Crystal; Symmetry; Theory; Mean imaginary part of the interband dielectric function from 800 to 2500 nm
Au₃CuSc₂; P4mm, no. 99; r²SCAN; 11
NiRuGe4; I4/mcm; r²SCAN; 31